DFT results

Formula & Symmetry & Method & 4d-projected local density of states at the Fermi level per eV per yttrium atom & 3d-projected local density of states at the Fermi level per eV per scandium atom & 5d-projected local density of states at the Fermi level per eV per iridium atom & 4s-projected local density of states at the Fermi level per eV per gallium atom & 4p-projected local density of states at the Fermi level per eV per gallium atom & 4s-projected local density of states at the Fermi level per eV per germanium atom \\
\hline
Y$_{2}$ScIrGa$_{3}$Ge$_{2}$ & Amm2, no. 38 & r²SCAN & 0.39 & 0.52 & 0.16 & 0.012 & 0.12 & 0.013 \\